Y4FeGe8 (Pmm2); GGA-PBEsol; near-Fermi-level density of states (DOS, window half-width ≈ 0.4 eV) 0.559 states/eV per atom; spin polarisation in the vicinity of the Fermi level -9.46 %; highest spin magnetic moment among all atomic sites 0.710 Bohr magnetons
MoSi5C6 (P3m1); GGA-PBEsol; near-Fermi-level density of states (DOS, window half-width ≈ 0.4 eV) 0.185 states/eV per atom
Nb14WMn (P4/mmm); GGA-PBEsol; near-Fermi-level density of states (DOS, window half-width ≈ 0.4 eV) 1.187 states/eV per atom
Hg2NbF6 (P-31m); GGA-PBEsol; near-Fermi-level density of states (DOS, window half-width ≈ 0.4 eV) 0.094 states/eV per atom
SnPt2STe4Se (Cm); rVV10; near-Fermi-level density of states (DOS, window half-width ≈ 0.4 eV) 0.362 states/eV per atom; energy of mixing ΔE_mix (reference states: SnPt2SSe5 and SnPt2STe5, both in space group Cm) -4.147 meV/atom
Si3C (P-3m1); GFN1-xTB (tight binding); near-Fermi-level density of states (DOS, window half-width ≈ 0.4 eV) 0.193 states/eV per atom
Sn4Si4C3Ge5 (P1); AM05; near-Fermi-level density of states (DOS, window half-width ≈ 0.4 eV) 0.114 states/eV per atom
Zr2NiAu3Al2 (P3m1), Ti replacing Zr (next to 6 Al, 7 Au and 1 Ni), doped with 25% titanium; BEEF-vdW; near-Fermi-level density of states (DOS, window half-width ≈ 0.4 eV) 0.563 states/eV per atom
Ti (P6/mmm), Sc substituting for Ti (14-fold site), 1 in 36; r2SCAN meta-GGA; near-Fermi-level density of states (DOS, window half-width ≈ 0.4 eV) 0.994 states/eV per atom
HfTe3 (hafnium tritelluride) (P21/m), Na replacing Hf, on 1 of 8 sublattice sites; vdW-DF3-opt1; near-Fermi-level density of states (DOS, window half-width ≈ 0.4 eV) 0.382 states/eV per atom
CrMnAl (I4mm), vanadium replacing Cr, on 1 of 9 sublattice sites; HSE06 hybrid DFT; near-Fermi-level density of states (DOS, window half-width ≈ 0.4 eV) 0.404 states/eV per atom
Mo3Ag (Cmmm); HSE06 hybrid DFT; near-Fermi-level density of states (DOS, window half-width ≈ 0.4 eV) 0.513 states/eV per atom